We ran rev-vdW-DF2 on Cr3Fe3Ir2N2 (space group Fmmm, No. 69) (remark: doubtful: it includes the strain energy of another functional's geometry) and found that its Cr3IrN–Fe3IrN mixing energy (Pm-3m endmembers as reference) is 33.27 meV atom⁻¹.